According to HSE06 on r²SCAN geometries, an H atom (neighbours Ga at 1.63 Å (which has 3 O), Zn at 2.02 Å (4 O), In at 2.19 Å (5 O); nearest O at 2.54 and 2.63 Å) at an O vacancy holding one H (charge 0; as H on metal; the missing O was bonded to 2 In, 1 Ga and 1 Zn; nearest metals Ga at 1.8 Å, Zn at 1.8 Å, In at 2.3 Å, In at 3.5 Å and In at 3.6 Å) in InGaZnO4 (amorphous, quench rate = 270 K/ps) (remark: not checked against measurements; a learned potential made the glass; this form is never the stable one in HSE06) has an isotropic hyperfine coupling a_iso(¹H) of 6.5 MHz, a ¹H A-tensor principal value (smallest by absolute value) of 5.2 MHz, a ¹H HFCC (intermediate-magnitude principal component) of 5.8 MHz and a strongest principal hyperfine coupling to the hydrogen-1 nucleus of 8.4 MHz.